zircon-type HfSiO4, complex formed by an Al dopant on a Si site and an Al dopant on a Si site (Al_Si–Al_Si), charge state 0, C1 symmetry by RPBE at r²SCAN's lattice -> mean separation of the defect's aluminum atom from 3 neighbouring oxygen atoms 1.705 Å, length of the defect's O-O bond 1.495 Å